{"formula": "Sn3Ge2", "sg": "P4/mbm", "case": "(100) surface, 8.0 Å film", "xc": "PET-MAD-S 1.6 (machine-learned potential)", "specific surface energy [J/m^2]": 0.33}